Simulation summary

1. ordered Hf₀.₅Ti₀.₅Se₂, 2D sheet: r²SCAN ionization energy 5.38 eV
2. SnYSbTe₄, 2D sheet: PBE (remark: doubtful) ionization energy 5.85 eV
3. GeInSbTe₄, 2D sheet, same cell size and shape as GeBiSbTe₄: PBE (remark: doubtful) ionization energy 5.31 eV
4. MoSeTe, 2D sheet: HSE06@PBE (remark: doubtful) ionization energy 5.56 eV
5. bismuth sulfobromide (BiSBr), 2D sheet, ε_biax = +1.5% in plane: PBE ionization energy 6.75 eV
6. germanium monosulfide (GeS), 2D sheet, ε_biax = +1.5% in plane: PBE ionization energy 5.17 eV
7. W₃S₄Se₂, 2D sheet, ε_biax = +4.5% in plane: PW91 (remark: doubtful) ionization energy 5.14 eV
8. GST124 (GeSb₂Te₄), 2D sheet: PBEsol (remark: doubtful) ionization energy 4.56 eV
9. Sn₃S₄Se₂, 2D sheet, ε_biax = +0.5% in plane: PBE (remark: doubtful) ionization energy 6.01 eV
10. Sb₂STe₂, 2D sheet, ε_biax = +1.5% in plane: LAK (remark: doubtful) ionization energy 6.15 eV
11. ordered Sn₀.₃₇₅Ge₀.₆₂₅S₀.₅Se₀.₅, 2D sheet, ε_biax = +1% in plane: PBEsol (remark: doubtful) ionization energy 4.72 eV
12. SnSSe, 2D sheet: HSE06 (remark: doubtful) ionization energy 6.83 eV
13. ordered W₀.₅Mo₀.₅S₁.₇₅Se₀.₂₅, 2D sheet, ε_biax = +0.5% in plane: HSE06 (remark: doubtful) ionization energy 6.07 eV
14. cadmium selenide (CdSe), 2D sheet: rev-vdW-DF2 ionization energy 5.17 eV
15. AlN, sheet: rSCAN ionization energy 5.61 eV
16. zinc chloride (ZnCl₂), 2D sheet, ε_biax = +1% in plane: revPBE+D3(BJ) ionization energy 7.78 eV
17. TiSn₂S₆, 2D sheet: RPBE ionization energy 6.31 eV
18. InSb₃Se₂Te₄, 2D sheet, same cell size and shape as BiSb₃Se₂Te₄: LDA (remark: doubtful) ionization energy 5.26 eV
19. ordered GaTe₀.₂₅Se₀.₅S₀.₂₅, 2D sheet: PBE+D4 (remark: doubtful) ionization energy 5.17 eV
20. ZnSnBr₆, 2D sheet, same cell size and shape as ZnGeBr₆: HSE06@PBE ionization energy 7.76 eV
21. ordered WS₀.₅Se₁.₅, 2D sheet: PBEsol (remark: doubtful) ionization energy 5.11 eV
22. GaSe, sheet: PBE ionization energy 5.81 eV
23. BiOI, sheet, +3% uniaxial strain along a shortest lattice vector: PBE ionization energy 6.15 eV
24. MoSSe, 2D sheet: LAK (remark: doubtful) ionization energy 6.20 eV